Calculated properties

When calcium telluride (CaTe) [No. 194] is calculated with r²SCAN+rVV10, the elongation of the Wulff polyhedron is 1, the Wulff shape flatness is 1.02, the Wulff area ratio A_{hkl}/A_total for the dominant form is 42 %, the area-weighted mean surface energy from the Wulff construction is 0.67 J m⁻², the 5 nm particle formation energy is -1.715 eV/atom and the sphericity (Wulff construction) is 0.95. When ZrSn2O6 [P42/mnm] is calculated with an optimally tuned hybrid with spin-orbit coupling, the calculated bandgap energy is 4.95 eV. When copper beryllium gallium telluride (CuBe2GaTe4) [No. 121] is calculated with r²SCAN+rVV10, the ΔE_f is -0.37 eV/atom. We ran HSE06 with spin-orbit coupling where it matters, at 300 K on Cu2InGaTe2Se2 [No. 5] and found that its valence-band DOS effective mass m_d* from HSE06 is 0.36 m0. When the Mn-Fe-Al compound MnFe4Al [No. 2] is calculated with DFT (r2SCAN), the density ρ is 6.79 g/cm³, the decomposition energy (negative if stable) is 55 meV atom⁻¹, the cohesive energy is 4.33 eV/atom and the total DOS at the Fermi energy is 0.54 per eV per atom. When Ag2GeSeS2 [Cc] is calculated with r²SCAN+rVV10, the G-modulus is 13 GPa and the Young's modulus E is 35 GPa. When magnesium molybdenum sulfide (MgMo3S4) [No. 2] is calculated with DD-RSH-CAM with spin-orbit coupling, the calculated E_g^dir − E_g (DD-RSH-CAM) is 0.14 eV. We ran DFT (r2SCAN) on Zr3Sb2Se [No. 71] and found that its density ρ is 7.01 g/cm³, its decomposition energy (negative if stable) is 206 meV atom⁻¹, its cohesive energy is 4.97 eV/atom and its total DOS at the Fermi energy is 0.57 per eV per atom. When radium titanium tantalum oxide (Ra2Ti3Ta4O18) [No. 14] is calculated with hybrid DFT (HSE06), the calculated bandgap energy is 4.55 eV. We ran PBE0 on Ag16BiGa7Al8Se32 [No. 82] and found that its E_g^PBE0 is 2.11 eV. We ran DFT (r2SCAN) on Ca16Al24Cr3TaO64 [No. 82] and found that its density ρ is 2.74 g/cm³, its decomposition energy (negative if stable) is 49 meV atom⁻¹, its cohesive energy is 6.09 eV/atom and its total DOS at the Fermi energy is 0.19 per eV per atom. When gallium tin telluride (Ga2SnTe4) [No. 82] is calculated with r²SCAN+rVV10, the density ρ is 5.62 g/cm³, the decomposition energy (negative if stable) is 88 meV atom⁻¹ and the cohesive energy is 3.06 eV/atom.